Formula; Case; Theory; Remark; Result
methylated amorphous SiO2 (a model of SiOCH), with 2.8 Si-CH3 and 1.4 OH per nm²; hexafluoroacetylacetone (enol) adsorbed, 1.45 nm² cell; transition-state theory on r²SCAN+rVV10; "not checked against measurements; one patch of a glass that a learned potential made; the slab may have a lower form"; "Arrhenius activation energy of molecular desorption at 250 °C 0.74 eV; lg(A/s⁻¹) for desorption of the undissociated molecule, T = 250 °C 18.2; log10 of the rate coefficient for molecular desorption in s⁻¹ at 150 °C 9.3; log10 of the rate coefficient for molecular desorption in s⁻¹ at 250 °C 11.0; log10 of the rate coefficient for molecular desorption in s⁻¹ at 350 °C 12.2; log10 of the rate coefficient for molecular desorption in s⁻¹ at 450 °C 13.0"
clean Ru(0001) surface; ethanol adsorbed, 1.01 nm² surface unit cell; transition-state theory on optB88-vdW//r²SCAN+rVV10; not checked against measurements; "Arrhenius activation energy of molecular desorption at 250 °C 0.77 eV; log10 of the rate coefficient for molecular desorption in s⁻¹ at 150 °C 7.2; log10 of the rate coefficient for molecular desorption in s⁻¹ at 250 °C 9.0; log10 of the rate coefficient for molecular desorption in s⁻¹ at 350 °C 10.2; log10 of the rate coefficient for molecular desorption in s⁻¹ at 450 °C 11.0"
clean W(110) surface; "MoCl5 adsorbed on a full inhibitor layer of 1,3-dimethylimidazol-2-ylidene (bound by IMe → C5H7N2* + ½ H2; 3.4 per nm²), 1.48 nm² surface unit cell"; transition-state theory on rev-vdW-DF2//r²SCAN+rVV10; "not checked against measurements; with estimated vibrations"; "Arrhenius activation energy of molecular desorption at 400 °C 2.46 eV; log10 of the rate coefficient for molecular desorption in s⁻¹ at 250 °C -5.1; log10 of the rate coefficient for molecular desorption in s⁻¹ at 400 °C 0.2; log10 of the rate coefficient for molecular desorption in s⁻¹ at 550 °C 3.6"
amorphous Si3N4 with 4.3×10¹⁴ cm⁻² NH2 and 4.3×10¹⁴ cm⁻² NH; "MoCl5 adsorbed on a full inhibitor layer of acetic acid (bound by AcOH + NH2* → C2H3O2* + NH3; 4.3 per nm²), 1.16 nm² surface unit cell"; transition-state theory on r²SCAN+rVV10; "not checked against measurements; one patch of a glass that a learned potential made; the slab has a lower form; with estimated vibrations"; "Arrhenius activation energy of molecular desorption at 400 °C 0.81 eV; lg(A/s⁻¹) for desorption of the undissociated molecule, T = 400 °C 19.1; log10 of the rate coefficient for molecular desorption in s⁻¹ at 250 °C 11.2; log10 of the rate coefficient for molecular desorption in s⁻¹ at 400 °C 13.0"
amorphous Al2O3 with 7.2 OH per nm²; ethanol adsorbed, 1.11 nm² cell; transition-state theory on rev-vdW-DF2//r²SCAN+rVV10; "not checked against measurements; one patch of a glass that a learned potential made; the slab has a lower form"; "Arrhenius activation energy of molecular desorption at 250 °C 0.91 eV; log10 of the rate coefficient for molecular desorption in s⁻¹ at 150 °C 6.4; log10 of the rate coefficient for molecular desorption in s⁻¹ at 250 °C 8.5; log10 of the rate coefficient for molecular desorption in s⁻¹ at 350 °C 9.9; log10 of the rate coefficient for molecular desorption in s⁻¹ at 450 °C 10.8"